Calculated properties

gaseous RuCl(NH2)⁻, quartet, anion of: amidochlororuthenium by ωB97X-D3(BJ) -> distance between Ru and Cl 2.333 Å, distance between Ru and N 2.012 Å, bond angle ∠(Cl–Ru–N) 179 deg
Mg substitution for Mo at the (112)[1-10] symmetric tilt GB in C11b-type MoSi<sub>2</sub>, substituting on the most compressed Mo site, one solute atom per 0.82 nm² by DFT-r2SCAN (remark: not checked against measurements) -> segregation energy from substitutional solution in the MoSi<sub>2</sub> bulk (negative when the solute is bound) -0.55 eV
amorphous phase of In-Ga-Zn-O with 3:1:2 cation stoichiometry, O atom (bonded to 1 In, 1 Ga and 1 Zn; 3.79 Å from the defect) at interstitial H (charge -1; as a hydroxyl; nearest metals Zn at 2.3 Å, Zn at 2.5 Å, In at 2.8 Å, In at 2.8 Å and Zn at 2.9 Å) by LAK on r²SCAN geometries (remark: such values missed their lab check; a learned potential made the glass; it may ionize in a larger cell; metals trap two of the electrons, and in HSE06 such forms are almost never as stable as charge +1) -> C_Q (e²qQ/h) of ¹⁷O -4.73 MHz
reaction POF<sub>3</sub>* → PF<sub>3</sub>* + O* on Ir(111) precovered with 2.9 PF<sub>3</sub> per nm², 1.03 nm² cell by harmonic transition-state theory on r²SCAN+rVV10//rev-vdW-DF2 (remark: the same calculation in rev-vdW-DF2 missed its lab check on clean surfaces' barriers; any barrier to entering the layer is left out) -> common logarithm of the reaction probability per surface collision from the gas phase at 300 °C, layer blocking not included 0.0